First-principles data

compound & space group & method & remark & result \\
\hline
Sr$_4$H$_5$F$_3$ & P$\bar{4}$3m, No. 215 & GLLB-SC & - & reciprocal of the direction-averaged inverse hole effective mass 1.592 m0 \\
InAg$_5$O$_4$ & P2/m, No. 10 & SevenNet-l3i5 (machine-learned potential) & doubtful: it relaxed to a cell whose proportions differ from the given one's by over 8% & cell volume per atom 14.7 Å3/atom \\